First-principles data

r2SCAN+rVV10 run on GaN(101̄0) with 1 ML of NH₂ on Ga and 1 ML of H on N (1 ML = one per top-layer atom of that element), surface Ga atom (bonded to 4 N; 1.7 Å below the surface's top heavy atom; one of 6 alike) finished: shortest bond length Ga-N = 1.89 Å, longest bond length Ga-N = 1.96 Å
HSE06 ΔSCF on r2SCAN geometries run on α-Al₂O₃ (R3̄c), interstitial hydrogen atom paired with an interstitial hydrogen atom, charge +2, atom: Al with 6 O at 1.81 to 2.21 Å, 4.0 Å from the defect (remark: such values missed their lab check, which had only other elements) finished: core-level Al 2p binding-energy shift (relative to the perfect crystal) = 0.83 eV
PBEsol + Boltzmann transport with a constant relaxation time run on BaGa₄ (I4/mmm), r2SCAN structure (remark: the same calculation in r2SCAN missed its lab check on Hall coefficients for a constant mean free path; the mean Hall coefficient's sign depends on the scattering that is assumed) finished: ordinary weak-field Hall coefficient at 295 K (negative if electron-like) (field along a) = 3.01 ×10⁻¹⁰ m³/C, ordinary weak-field Hall coefficient at 295 K (negative if electron-like) (field along c) = -0.773 ×10⁻¹⁰ m³/C, ordinary weak-field Hall coefficient at 295 K (negative if electron-like) (averaged over directions) = 1.75 ×10⁻¹⁰ m³/C
a collision-limit estimate on ωB97M-V//PBE0-D3(BJ) with Lindemann falloff run on gas-phase reaction Al(CH3)BrCl → AlBrCl + CH3 (remark: not checked against measurements) finished: log10 of an upper bound on the rate constant in s⁻¹ (300 °C, in 100 Pa of N2) = -14.7